1. Rb₂CdGeSe₄ (I4̄), +3% shear strain between [100] and [001]: SOGGA11 hole effective mass m_h* harmonically averaged over directions 1.518 m0